DFT results

Task: estimate the GGA-PBE result for Ta$_{3}$Mn$_{2}$Co$_{5}$B$_{5}$ (space group Pmmn, No. 59).
Answer: formation energy -0.46 eV per atom

Q: What does MACE-MPA-0 (machine-learned potential) give for HfTiC (space group R3m, No. 160)?
A: The lowest optical phonon at the zone centre (negative if imaginary) is 156.8 cm⁻¹.

Task: estimate the GGA-PBEsol result for RuSi2 (space group Fm-3m) (on the lattice of CoSi2).
Answer: calculated band gap 0.00 eV

Task: estimate the PBE+D3(BJ) result for PtSSe (space group P3m1).
Answer: density of states within about 0.4 eV of the Fermi level 0.219 states/eV per atom